DFT results

Task: estimate the r2SCAN+U+rVV10 result for TlNi2GeO3(AsO4) [P-3].
Answer: G 23 GPa and tensile modulus 64 GPa

Q: What does r2SCAN meta-GGA give for W2OsN [P-6m2]?
A: The G is 227 GPa and the tensile modulus is 570 GPa.